First-principles data

r2SCAN+rVV10 gives the band of the twist of SiH2 bonded to two Si (one mode per cell) at the reacting site before the step H* + H* → H2(g) (with one atom from each of two neighbouring top atoms that aren't dimerised (SiH-H and GeH-H); each site atom also has an outer H) on hydrogen-covered 2×1 silicon (001) surface (2.4 nm² per periodic cell) a harmonic wavenumber of 605 cm^-1 and a harmonic frequency of the deuterated isotopologue (D replacing H) of 428 cm^-1.
LAK ΔSCF on r2SCAN geometries predicts that an O atom (of a hydroxyl; neighbours Zn at 2.05 Å (which has 5 O), In at 2.16 Å (6 O), In at 2.63 Å (6 O); H at 0.975 Å; 0.97 Å from the defect) at interstitial H (charge +1; as a hydroxyl; nearest metals Zn at 2.4 Å, Ga at 2.5 Å, In at 2.6 Å, In at 2.9 Å and Ga at 3.0 Å) in amorphous In-Ga-Zn oxide (In:Ga:Zn = 3:2:1) (remark: a learned potential made the glass; without the cell's charged background, about 0.2 eV higher per unit of positive charge) has an O 1s core-level binding energy shift relative to the O average in the defect-free film of 1.35 eV.
r2SCAN+rVV10 predicts that a Pca2_1 HfO2(111) ferroelectric capacitor with Rh(111) electrodes under short-circuit boundary conditions (6 cation planes thick, fcc Rh strained to fit the film, abrupt single-domain model, polarization counted from cubic fluorite, at the interface that the polarization points toward) (remark: not checked against measurements) has a 2D density of O(film)···Rh(electrode) close contacts of 6.7 per nm², a shortest O(film)–Rh(electrode) distance of 2.02 angstrom, an average length of interfacial contacts between O atoms of the film and Rh atoms of the electrode of 2.07 angstrom, a 2D density of Hf(film)···Rh(electrode) close contacts of 31.2 per nm², a shortest Hf(film)–Rh(electrode) distance of 2.88 angstrom and an average length of interfacial contacts between Hf atoms of the film and Rh atoms of the electrode of 3.30 angstrom.
ωB97M-V//ωB97X-D3(BJ) predicts that the gas-phase insertion ZnCl2 + SiH2 → Zn(SiH2Cl)Cl has a Δ_rH(298 K) of -220.4 kJ/mol, a free enthalpy of reaction Δ_rG at 100 °C and 1 bar of -170.7 kJ/mol, a free enthalpy of reaction Δ_rG at 200 °C and 1 bar of -157.0 kJ/mol, a free enthalpy of reaction Δ_rG at 300 °C and 1 bar of -143.3 kJ/mol and a free enthalpy of reaction Δ_rG at 400 °C and 1 bar of -129.6 kJ/mol.
optB88-vdW//rev-vdW-DF2 gives an adlayer of atomic I on Si-terminated PtSi(011) (axes b < a < c) (1.58 nm² cell) (remark: not checked against measurements) an average formation energy per adsorbate with respect to I2 gas, 0.6 adsorbates/nm² of -1.62 eV, an average formation energy per adsorbate with respect to I2 gas, 2.5 adsorbates/nm² of -1.65 eV, an average formation energy per adsorbate with respect to I2 gas, 3.8 adsorbates/nm² of -1.66 eV, an average formation energy per adsorbate with respect to I2 gas, 5.1 adsorbates/nm² of -1.67 eV, an average formation energy per adsorbate with respect to I2 gas, 5.7 adsorbates/nm² of -1.52 eV and an average formation energy per adsorbate with respect to I2 gas, 6.3 adsorbates/nm² of -1.40 eV.
r2SCAN+rVV10 predicts that w-Al0.75Sc0.25N:Y with Y at 8.33% of cation sites ((0001) film, biaxial strain ε = +3%, one quasi-random cation arrangement in an Al32Sc12Y4N48 cell) has a mean BEC of N perpendicular to c of -2.77 e and an average Born effective charge of N along the c axis of -3.02 e.
RPBE//rev-vdW-DF2 gives the surface reaction Ni(CH3NC(CH3)NCH2)(Me-amd)(ads) → Ni(Me-amd)(ads) + CH3NC(CH3)NCH2(ads) on NiSi(111) (Ni/Si termination) (Me-amd: N,N'-dimethylacetamidinate) (remark: the barrier may be far too high, as the path may not begin at the reactant's lowest pose) an activation energy from the adsorbed reactant of 0.81 eV.
r2SCAN meta-GGA predicts that C at an interstitial site in Al2Au [Fm-3m] has a point-defect relaxation volume from a 192-site supercell calculation of 11.1 Å3, a separation between the defect atom and its nearest Al neighbour of 2.03 angstrom and a Bader charge on the C point-defect atom of -2.56 e.
r2SCAN meta-GGA predicts that interstitial Ag diffusion in CoSi2 [Fm-3m] (remark: not checked against measurements) has an energy of the true interstitial relative to the lowest-energy configuration, in which it occupies a host site of 0.68 eV.
r2SCAN + Landauer transport predicts that the Σ57 (227)[1-10] symmetric tilt grain boundary in CsCl-type NiAl (remark: this method missed its lab check on pure metals' clean boundaries) has an AR of 0.518 fΩ m², a 1 − T̄ (T̄ = mean electron transmission probability) of 34.3 % and an area-normalized Landauer conductance of 0.6632 ×10¹⁵ S/m².
DFT (PBEsol) gives a 6-atom Ru cluster on bare ZrN(100) (lowest form found, unreacted with the surface) (remark: the same calculation in r2SCAN+rVV10 missed its lab check) an energy gain per atom on clustering of isolated adatoms (positive if clustering is favorable) of 0.79 eV, a reaction energy for cluster(N) → cluster(N−1) + isolated adatom, all adsorbed of 0.64 eV, a formation energy per atom with respect to bulk metal of 1.61 eV, a cohesive energy per atom of the adsorbed cluster, including its bonding to the surface, vs. free atoms (positive = bound) of 6.15 eV, an energy to split into supported clusters of 4 and 2 atoms of 1.86 eV and an energy to split into supported clusters of 3 and 3 atoms of 1.46 eV.
ωB97M-V without VV10//ωB97X-D3(BJ) predicts that gaseous IrS2 (name: iridium disulfide) (remark: spin-contaminated) has a μ of 0.80 D.